DFT results

HLE17 run on CrCoP (chromium cobalt phosphide) (Pnma), (010)-oriented surface, film thickness 7.0 Å finished: electronic density of states near the Fermi level (within about 0.2 eV) = 0.523 states/eV per atom, DOS spin polarization near EF = -8.34 %, largest atomic spin magnetic moment = 3.872 Bohr magnetons
HSEsol run on Mo₂CoNi₂Si₄ (molybdenum cobalt nickel silicide) (P3̄m1), (112̄0)-oriented surface, film thickness 5.6 Å finished: electronic density of states near the Fermi level (within about 0.2 eV) = 0.354 states/eV per atom
AM05 run on intermetallic RhPtCu₄ (P4/mmm), (101)-oriented surface, film thickness 10.5 Å finished: electronic density of states near the Fermi level (within about 0.2 eV) = 0.783 states/eV per atom
DFT-PBEsol run on CaTaN₂ (calcium tantalum nitride) (R3̄m) finished: electronic density of states near the Fermi level (within about 0.2 eV) = 0.317 states/eV per atom, Fermi velocity averaged over the Fermi surface = 6.018 10⁵ m/s, G_VRH = 156.5 GPa, modulus of elasticity (Hill average) = 377.6 GPa, elastic constant C11 = 435.3 GPa, elastic constant C12 = 101.5 GPa
hybrid DFT (HSE06) run on intermetallic Rb₃Bi, (110) slab, approx. thickness 10 Å, Na instead of the outermost Rb finished: electronic density of states near the Fermi level (within about 0.2 eV) = 0.507 states/eV per atom
GAM run on intermetallic Zr₆RuIn (R3̄), (101̄0)-oriented surface, film thickness 7.0 Å finished: electronic density of states near the Fermi level (within about 0.2 eV) = 1.292 states/eV per atom
hybrid DFT (HSE06) run on Pd₄P (palladium phosphide) (I4₁/a), (110)-oriented surface, film thickness 7.2 Å finished: electronic density of states near the Fermi level (within about 0.2 eV) = 0.363 states/eV per atom
DFT (r2SCAN) run on intermetallic MoNi₂Cu (P4/mmm), (110)-oriented surface, film thickness 5.5 Å (remark: doubtful) finished: electronic density of states near the Fermi level (within about 0.2 eV) = 0.672 states/eV per atom
r2SCAN+SOC run on intermetallic MgYAl (P6̄2m), (101̄0)-oriented surface, film thickness 12.6 Å finished: electronic density of states near the Fermi level (within about 0.2 eV) = 0.689 states/eV per atom
SCAN+rVV10 run on MgLa2Zn (Fm-3m), (110) surface, 13.4 Å film finished: electronic density of states near the Fermi level (within about 0.2 eV) = 0.946 states/eV per atom
DFT-PBEsol run on intermetallic CoCuAl (P2₁/m), (100)-oriented surface, film thickness 3.8 Å finished: electronic density of states near the Fermi level (within about 0.2 eV) = 0.926 states/eV per atom, DOS spin polarization near EF = -57.40 %, largest atomic spin magnetic moment = 1.440 Bohr magnetons
DFT-PBEsol run on Ti₆CO₂ (Pnnm), (001)-oriented surface, film thickness 8.9 Å finished: electronic density of states near the Fermi level (within about 0.2 eV) = 0.867 states/eV per atom
r2SCAN+SOC run on NbRu4CuAl4 (Amm2) finished: electronic density of states near the Fermi level (within about 0.2 eV) = 0.316 states/eV per atom
hybrid DFT (HSE06) run on La₄AuBr₅ (lanthanum gold bromide) (C2/m) finished: electronic density of states near the Fermi level (within about 0.2 eV) = 0.344 states/eV per atom
hybrid DFT (HSE06) run on L12 AuCu₃ finished: electronic density of states near the Fermi level (within about 0.2 eV) = 0.209 states/eV per atom, Fermi velocity averaged over the Fermi surface = 10.84 10⁵ m/s
hybrid DFT (HSE06) run on intermetallic Ru₂PtAg (R3m), (112̄0)-oriented surface, film thickness 4.1 Å finished: electronic density of states near the Fermi level (within about 0.2 eV) = 0.717 states/eV per atom